Al(CH3CH(CH2)CH3)2(Cp)* → Al(CH3CH(CH2)CH3)(Cp)* + CH3CH(CH2)CH3* on the Al/Rh-terminated RhAl(110) surface was studied in rev-vdW-DF2 (remark: this method missed its lab check), where its forward barrier Ea,fwd, referenced to the adsorbed reactant equals 0.39 eV and its energy of the activated complex relative to the reactant in the gas phase equals -2.19 eV.

ZnO:Ge (P63mc, [Ge] = 1.2×10²¹ cm⁻³, 2.78% of Zn sites) (periodic dopants in the neutral charge state, lattice vectors of the r2SCAN-relaxed undoped host, spin-orbit effects omitted) was studied in r2SCAN meta-GGA (remark: not checked against measurements), where its free electrons per dopant equals 2.